DFT results

| Formula | Symmetry | System | Functional | Remark | Magnetic moment [μB/atom] |
|---|---|---|---|---|---|
| Eu$_2$NiGa$_{12}$ | P4/nbm, no. 125 | - | PBE+U | - | 0.94 |
| HfVSe4 | Cmmm | +3% uniaxial strain along [100] | DFT-HSE06 | doubtful: the run may have ended in a false, metastable or unconverged electronic or spin state | 0.17 |
| LiMnP2O7 | P21 | - | PBE+U | - | 0.36 |
| La$_2$MnSnO$_6$ | Fm-3m, no. 225 | at 10 GPa | DFT-PBE | - | 0.47 |